compound	symmetry	system	method	remark	axial ⁹¹Zr hyperfine coupling b (A∥ = a + 2b) [MHz]
HfZrO4	Pc	F on O's site next to N on O's site, polar orthorhombic phase, Hf and Zr in alternate (001) planes, charge +1, spin 1/2, on the O site with 1 Hf and 2 Zr at a mean 2.11 Å and the O site with 2 Hf and 1 Zr at a mean 2.11 Å, about C1 symmetry, nucleus: Zr with 6 O at 2.03 to 2.30 Å and 1 N at 2.22 Å, 2.22 Å from the atom with the most spin	HSE06	this charge is never the stable one; the isotropic part lacks core polarization	-0.60
monoclinic ZrO2	-	Sr_Zr–Cl_O center, charge -2, spin 1/2, on the O site with 3 Zr at a mean 2.09 Å, about C1 symmetry, nucleus: Zr with 6 O at 2.03 to 2.30 Å and 1 Cl at 2.49 Å, with the most spin	DD-PBE0 on HSE06 geometries	hardly checked against measurements for such a metal; the orbital term is left out, and may be large; the isotropic part lacks core polarization	9.87
2H-AlN	-	Zr_Al–Zn_Al center, charge +1, spin 1/2, about Cs symmetry, nucleus: Zr with 5 N at 2.03 to 2.93 Å, part of the defect, 4.98 Å from the atom with the most spin	HSE06	the isotropic part lacks core polarization	-1.22
alpha-quartz SiO2	-	O_i–Zr_Si center, charge +1, spin 1/2, about C1 symmetry, nucleus: Zr with 6 O at 1.89 to 2.52 Å, part of the defect, 2.32 Å from the atom with the most spin	PBEsol on HSE06 geometries	the isotropic part lacks core polarization	-0.36
baddeleyite-type HfO2	-	Va_O–Zr_Hf center, charge -1, spin 1/2, on the O site with 4 Hf at a mean 2.20 Å, about C1 symmetry, nucleus: Zr with 6 O at 2.12 to 2.28 Å, part of the defect and with the most spin	r2SCAN on HSE06 geometries	hardly checked against measurements for such a metal; the orbital term is left out, and may be large; the isotropic part lacks core polarization; in a test radical the isotropic part was over 25% off the all-electron value	-10.1